Simulation summary

- Cu(111)/Si-terminated 3C-SiC(111) coincidence interface containing Ru, A = 0.72 nm² per solute, coincidence lattice of 13:9 surface meshes, azimuthal rotation 13.9°, SiC strained by -1.4% and -1.4%: r2SCAN (remark: not checked against measurements; an idealized interface, with no sites tried inside the SiC; the conductor would break within itself first) free-surface segregation energy from a substitutional site in bulk Cu (negative if bound) (solute on the Cu fracture surface) 0.13 eV
- Sb on Se's site in free-standing monolayer 1T-PtSe2: HSE06 (remark: such sites, shapes and spins missed their lab check) net spin moment (charge +1) 2 μB, distance from the Sb atom to its nearest neighbour, Pt (charge +1) 2.66 Å, Bader charge of the Sb atom (charge +1) 0.79 e, net spin moment (charge 0) 1 μB, distance from the Sb atom to its nearest neighbour, Pt (charge 0) 2.61 Å, Bader charge of the Sb atom (charge 0) 0.74 e
- dissociation of an isolated CFClI2 molecule into CFI2 and Cl⁻ upon capture of a free electron: PBE0-D3(BJ)//ωB97X-D3(BJ) (remark: not checked against measurements) thermochemical threshold energy at 0 K -0.49 eV
- α-cristobalite SiO2(101) with a surface NH2 density of 4.9 nm⁻², band of the antisymmetric N-H stretch of weakly hydrogen-bonded NH2 bonded to Si (one mode per cell) at the reacting site before the step N-H* + SiMe3(NMe2) → N-SiMe3* + HNMe2, cell area 1.6 nm²: r²SCAN+rVV10 (remark: one of several forms of this termination) mean length of the stretching bonds 1.009 Å, Cartesian force constant between the bond's two atoms (along the bond) 42.6 eV/Å²
- FeB-type HfSi(010) with a flat, clean surface, primitive surface cell: PBEsol + Boltzmann transport (remark: the same calculation in r2SCAN missed its lab check on pure metals) diffuseness 1 - p of electron scattering (share of drift momentum lost, 0 if specular) 0.357, added resistivity times thickness per surface of a thick film (averaged over current directions) 22.16 μΩ cm nm, added resistivity times thickness per surface of a thick film (current along [001]) 28.52 μΩ cm nm, added resistivity times thickness per surface of a thick film (current along [100]) 16.10 μΩ cm nm, diffuseness 1 - p of electron scattering (share of drift momentum lost, 0 if specular) (before relaxation) 0.349, added resistivity times thickness per surface of a thick film (if it were fully diffuse) 62.04 μΩ cm nm
- m-hafnium(IV) oxide, complex of carbon replacing oxygen and a missing oxygen atom, most stable configuration of each charge state: HSE06 (remark: the supercell may bias an open shell's anisotropy; its two charges lie on unlike sites or axes; not checked against measurements) transition level above the valence band top at a hydrostatic volume change of -1.5% (-1/-2) 4.862 eV, transition level above the valence band top at a hydrostatic volume change of +1.5% (-1/-2) 4.807 eV, transition level above the valence band top at -2% biaxial strain in the (001) plane (-1/-2) 4.954 eV, transition level above the valence band top at +2% biaxial strain in the (001) plane (-1/-2) 4.754 eV, transition level above the valence band top at -1% strain under uniaxial stress along [100] (-1/-2) 4.892 eV, transition level above the valence band top at +1% strain under uniaxial stress along [100] (-1/-2) 4.772 eV
- adsorbed CH3CHCH2 on Ir(211): rev-vdW-DF2 zero-point energy change on adsorption 0.01 eV, net Bader charge on the adsorbate -0.08 e, work function change on adsorption (one adsorbate per 1.09 nm²) -0.51 eV, highest harmonic wavenumber of the adsorbate 3004 cm-1
- cobalt disilicide (CoSi2) (Fm-3m), fluorite-type structure, in uniaxial strain normal to (110), lateral lattice held: r2SCAN (remark: past the first instability in r2SCAN) stiffness of the softest long-wavelength acoustic wave (at 15% tensile strain) -17.4 GPa, stiffness of the softest long-wavelength acoustic wave (at 18% tensile strain) -242.1 GPa
- (0001) surface of fluorinated α-Al2O3, 15.3 F atoms/nm², reaction Al(C2H5)* + F* + C2H6(g) → Al(C2H5)2* + HF(g) at a top Al atom (originally bonded to 3 O and 3 F), 1.37 nm² surface cell: r²SCAN+rVV10 (remark: not checked against measurements) reaction energy of the ligand's uptake 3.58 eV
- splitting of an adsorbed C2H2 molecule into 2 CH adspecies on Mo(321): optB88-vdW//rev-vdW-DF2 (remark: not checked against measurements) reaction energy (each species adsorbed separately) 0.19 eV
- gas-phase abstraction from Nb(CH3)3Cl2 by atomic hydrogen to form Nb(CH3)3Cl and HCl: PBE0-D3(BJ)//ωB97X-D3(BJ) (remark: the same calculation in ωB97M-V missed its lab check on activation energies) activation enthalpy at 298 K (from separated reactants, doublet path) 12.2 kJ/mol
- vacuum-separated Hf0.5Zr0.5O2 (001) slab containing 6 cation layers and constructed from the monoclinic structure (space group P21/c), alternating Hf and Zr planes, 2 O replaced by NH per 27 Å² cell on each surface: r²SCAN+rVV10 (remark: not checked against measurements; sensitive to the arrangement of H) effective coordination number in cation layer 1 (counted from the face with the higher vacuum level) 4.9, effective coordination number in cation layer 2 (counted from the face with the higher vacuum level) 6.2, effective coordination number in cation layer 3 (counted from the face with the higher vacuum level) 6.6, effective coordination number in cation layer 4 (counted from the face with the higher vacuum level) 6.6, effective coordination number in cation layer 5 (counted from the face with the higher vacuum level) 6.5, effective coordination number in cation layer 6 (counted from the face with the higher vacuum level) 5.0
- in-plane O_S + V_S pair in a suspended 2H-MoS2 monolayer: HSE06 (remark: not checked against measurements) binding energy (positive if they attract) (between neutral defects) 0.02 eV
- CH3C(CH2)C(CH2)(CH3)O adsorbed on Ru(10-11): rev-vdW-DF2 (remark: this method missed its lab check) formation energy (against CH4(g), H2O(g) and H2(g)) 3.50 eV
- Mo(C6H6)2 adsorbed on an amorphous Si3N4 surface carrying 4.3 NH2 and 4.3 NH groups per nm², coverage 0.86 × 10¹⁴ cm⁻², molecular state: HSE06-D3//r²SCAN+rVV10 (remark: not checked against measurements; one small patch, and a learned potential made the glass; the surface is metastable, as it has a lower form) adsorption energy (negative if bound) -0.93 eV
- Na single atom on pristine 1T-phase SnS2 monolayer, free-standing: r²SCAN+rVV10 (remark: this method missed its lab check) binding energy (at its deepest site, against the free atom, positive if bound) 2.37 eV, energy relative to the free atom (at the transition state for passing through) 1.65 eV, energy relative to bulk Na (at its deepest site) -1.24 eV, energy relative to bulk Na (at the transition state for passing through) 2.78 eV